Compound; Symmetry; Method; Lowest optical phonon frequency at Γ (imaginary shown as negative) [1/cm]
CsScS2O8; P-3m1, #164; SevenNet-0 (machine-learned potential); -54.75